Simulation summary

CsNbO₃ [P-1]
functional: r²SCAN
ΔHf: -2.72 eV per atom

LuSiB [P-6m2]
functional: r²SCAN
ΔHf: -0.68 eV per atom